Computed values

Q: What does PBEsol+D3 give for KInSiGeO₆ (C2) (remark: doubtful: it includes the strain energy of another functional's geometry)?
A: The formation energy referenced to the C2/c phases of KInGe₂O₆ and KInSi₂O₆ is 5.751 meV atom⁻¹.